First-principles data

formula  space group  system  theory  remark  result
a-InGaZnO<sub>4</sub> obtained at a quenching rate of 270 K ps⁻¹  -  Ga atom (bonded to 4 O at 1.80 to 1.87 Å), melt-quench model no. 4, without defects  r2SCAN  such values missed their lab check; a learned potential made the glass  quadrupole coupling C_Q of ⁷¹Ga -11.7 MHz; field-gradient asymmetry η 0.49
gas-phase ion-pair formation e⁻ + Si(CH2tBu)Cl3 → Si(CH2tBu)Cl2⁺ + Cl⁻ + e⁻  -  -  ωB97M-V//ωB97X-D3(BJ)  not checked against measurements  thermochemical threshold energy at 0 K 7.97 eV
splitting of the silicon–oxygen bond in Si(OH)<sub>3</sub>-OH by an F⁻ ion in water  -  extra explicit waters: 3, etchant: 1 M, mechanism: associative  ωB97M-V/C-PCM//B3LYP-D4  this method missed its lab check  Gibbs energy barrier at 25 °C (largest rise from the reactants or any minimum reached first) 66.3 kJ/mol; log10 of the Eyring rate per bond in s⁻¹ (25 °C, 1 mol/L of etchant) 1.2
elementary step CF<sub>3</sub>C(O)CC(CF<sub>3</sub>)O* + * → CC(CF<sub>3</sub>)O* + CF<sub>3</sub>CO* on Ru(0001)  -  -  optB88-vdW//rev-vdW-DF2  the same calculation in rev-vdW-DF2 missed its lab check  activation barrier from the adsorbed reactant 0.68 eV
amorphous SiO2 with 4.1 OH per nm²  -  reaction O-H* + O-GaMe2* → (O)2GaMe* + CH4 (later ligand exchange; following O-H* + GaMe3 → O-GaMe2* + CH4; the grafted Ga is bonded to one O and one OH of the surface), 1.45 nm² cell  r2SCAN+rVV10  this method missed its lab check on barriers; one patch of a glass that a learned potential made  activation barrier 1.25 eV; reverse barrier (from the adsorbed products) 1.47 eV
Hf<sub>0.5</sub>Zr<sub>0.5</sub>O<sub>2</sub> (polar orthorhombic Pca2₁) doped with Sr on 9.38% of the cation sublattice and charge-balanced by vacancies on 4.69% of O sites  -  zero external stress, random alloy modelled by one Zr<sub>15</sub>Hf<sub>14</sub>Sr<sub>3</sub>O<sub>61</sub> SQS  HSE06  not checked against measurements  mean optical permittivity 4.36
Ga<sub>5</sub>Ni  I4/mcm  cell and coordinates from the r²SCAN meta-GGA  r2SCAN with spin–orbit coupling  -  mean Fermi velocity 9.54 ×10⁵ m/s
the gas-phase reaction SiH3OH → SiH2O + H2  -  -  CCSD(T)//PBE0-D3(BJ)  the same calculation in ωB97M-V missed its lab check on main-group barriers  activation enthalpy at 298 K (one step) 274.8 kJ/mol
reaction IrCp(CO)2* → IrCp(CO)* + CO* on Ir(111)  -  -  RPBE//rev-vdW-DF2  this method puts whole depositions too far uphill  reaction energy (each species adsorbed separately) -0.88 eV
monoclinic (P21/c) Hf0.5Zr0.5O2 with Sr on 3.12% of the cation sites and compensating vacancies on 1.56% of the O sites  -  clamped to the polar phase's (001) plane at 0% biaxial strain, in its own lowest orientation, one quasi-random Zr16Hf15SrO63 cell  r2SCAN+rVV10  -  effective coordination number of O 3.4; mean bond length of O 2.133 Å
cleavage of the Ga–As bond by H<sub>3</sub>PO<sub>4</sub> in water for the GaCl<sub>2</sub>(H<sub>2</sub>O)-AsH<sub>2</sub> cluster model of GaAs  -  extra explicit waters: 3, etchant: 1 M, path: new group binds to the metal first  r2SCAN-D4/SMD//B3LYP-D4  this method missed its lab check; includes the metal's uptake of water; the metal may hold too few waters  Gibbs energy of the reactant complex relative to the separated reactants (25 °C) 2.8 kJ/mol; Gibbs energy of the first transition state relative to the separated reactants (Ga-O forms, 25 °C) 35.4 kJ/mol; Gibbs energy of the first intermediate relative to the separated reactants (with the bond whole and a new group other than water on the metal, 25 °C) -25.4 kJ/mol; Gibbs energy of the second transition state relative to the separated reactants (2 H transfers, 25 °C) 23.3 kJ/mol; Gibbs energy of the second intermediate relative to the separated reactants (with the bond whole and a new group other than water on the metal, 25 °C) -0.8 kJ/mol; Gibbs energy of the third transition state relative to the separated reactants (Ga-As breaks, 25 °C) 5.7 kJ/mol
silicon (Si)  -  substitutional Mg, charge -1, spin 1/2, about C3v symmetry, nucleus: Si with 3 Si at 2.32 to 2.33 Å and 1 Mg at 2.66 Å, with the most spin  r2SCAN on HSE06 geometries  -  net spin on the atom (in its Voronoi cell) 0.354 electrons